Computed values

amorphous gallium-zinc oxide (2:1 Ga:Zn), O atom (bonded to 1 Ga and 3 Zn; 3.72 Å from the defect) at interstitial H (charge +1; as a hydroxyl; nearest metals Ga at 2.4 Å, Ga at 2.4 Å, Ga at 2.6 Å, Ga at 2.9 Å and Ga at 2.9 Å) by LAK on r2SCAN geometries (remark: such values missed their lab check; a learned potential made the glass; includes a lasting rearrangement of the glass) → nuclear quadrupole coupling constant C_Q of ¹⁷O -1.62 MHz
amorphous gallium-zinc oxide (1:5 Ga:Zn), O atom (bonded to 4 Zn; 3.71 Å from the defect) at interstitial H (charge +1; as a hydroxyl; nearest metals Zn at 2.5 Å, Zn at 2.6 Å, Zn at 2.6 Å, Zn at 2.7 Å and Zn at 2.7 Å) by HSE06 on r2SCAN geometries (remark: such values missed their lab check; a learned potential made the glass; includes a lasting rearrangement of the glass; the sign means little, as η is near 1) → nuclear quadrupole coupling constant C_Q of ¹⁷O -1.57 MHz
amorphous indium-zinc oxide (1:2 In:Zn), O atom (bonded to 2 In and 2 Zn; 3.70 Å from the defect) at an O vacancy with one H 4.2 Å away (charge -1; as H on metal; the missing O was bonded to 2 In and 2 Zn; the metals nearest to the vacant site are In at 1.6 Å, Zn at 2.0 Å, Zn at 2.5 Å, In at 3.1 Å and Zn at 3.3 Å) by r²SCAN (remark: such values missed their lab check; a learned potential made the glass; it may ionize in a larger cell; metals trap two of the electrons, and in HSE06 such forms are almost never as stable as charge +1) → nuclear quadrupole coupling constant C_Q of ¹⁷O 2.21 MHz, asymmetry parameter η of the electric field gradient tensor 0.82
a-In–Ga–Zn–O with cation ratio In:Ga:Zn = 1:4:1, O atom (bonded to 3 Ga at 1.85 to 1.95 Å), non-defective cell, melt-quench realization 7 by LAK on r2SCAN geometries (remark: such values missed their lab check; a learned potential made the glass) → nuclear quadrupole coupling constant C_Q of ¹⁷O 6.26 MHz